| compound | space group | case | method | result |
|---|---|---|---|---|
| Cu₂Ca₃O₅ | Immm, orthorhombic | neutral Oᵢ defect, 50-atom supercell | r²SCAN | density of states within about 0.4 eV of the Fermi energy 0.199 states/eV per atom |
| Zn₄ZrHf | Immm, orthorhombic | - | PBEsol | wavenumber of the lowest-lying optical phonon at the Brillouin zone centre (negative if imaginary) 17.31 cm^-1 |
| Pd₃Mg₄ | R3̄, rhombohedral | - | r²SCAN | unit cell dimension a 11.95 Å; c 5.551 Å |
| Sn₂CdMgO₆ | R3, rhombohedral | - | r²SCAN | volume per atom 12.1 Å^3/atom |